formula; system; theory; remark; photon energy at which the O K-edge absorption cross section first reaches 0.25 Mb [eV]; O K-edge XAS centroid (528–548 eV) [eV]; location of the 1st of 5 maxima in the O K-edge absorption cross-section [eV]; position of the 2nd of 5 oxygen K-edge absorption peaks [eV]; energy position of peak 3 of 5 in the O K-edge absorption spectrum [eV]; O K-edge XANES peak energy (peak 4 of 5) [eV]
amorphous InZnO_x (In/Zn = 1/5); "O atom (of a hydroxyl; neighbours Zn at 1.99 Å (which has 5 O), Zn at 2.03 Å (4 O), Zn at 2.15 Å (5 O); H at 0.967 Å; 0.97 Å from the defect) at interstitial H (charge +1; as a hydroxyl; nearest metals Zn at 2.2 Å, Zn at 2.3 Å, Zn at 2.5 Å, Zn at 2.8 Å and Zn at 2.9 Å), broadening = 1 eV, energy calibrated to expt. ZnO peak"; r2SCAN with a full core hole; "such values missed their lab check; a learned potential made the glass"; 532.13; 539.46; 533.0; 536.2; 538.8; 542.1